## Ga3Al5P7As (R3m), +0.75% biaxial strain in the (0001) plane
MACE-MPA-0 (machine-learned potential) results
energy relative to the unstrained cell: 1.358 meV/atom
mean in-plane stress, positive in tension: 1.363 GPa

## AlGaIn4N6 (P3, no. 143), shear strain of +1.5% between the [11-20] and [1-100] directions
HSE06@PBE results
calculated band gap: 1.38 eV